At the DFT-HSE06 level, Y2Fe17 (R-3m) (remark: doubtful: it includes the strain energy of another functional's geometry) shows a formation energy of 0.15 eV/atom.

According to PET-OMat-S (machine-learned potential), intermetallic Nb3V3RhGa (R3, #146) has a formation energy of -0.20 eV/atom.

At the WC level, hafnium indium nitride (Hf5In2N3) (R-3m, #166) (remark: doubtful: it includes the strain energy of another functional's geometry) shows a formation energy of -1.43 eV/atom.

At the DFT-PBEsol level, magnesium cadmium mercury telluride (MgCd3Hg2Te6) (C2, #5) shows a hole mass (harmonic mean over directions) of 0.108 m_e.

At the DFT-r2SCAN level, AgInTe2 (I-42d) shows a shear modulus (Hill average) of 14.28 GPa, a Young's modulus (Hill average) of 38.46 GPa, an elastic constant C11 of 53.28 GPa, an elastic constant C12 of 35.59 GPa and an elastic constant C13 of 36.22 GPa.

At the SevenNet-0 (machine-learned potential) level, intermetallic VFePdNi (P2/m, #10) (remark: without LO-TO splitting) shows a highest zone-center phonon of 257 cm-1.

At the r2SCAN+D3(BJ) level, Sn4H6Cl10Si4 (P-1, #2) shows a formation energy of -0.62 eV/atom.

At the r2SCAN+D3(BJ) level, C6N4 (P21/c) (-0.8% biaxial strain in the (010) plane) shows a computed smallest direct gap of 2.253 eV.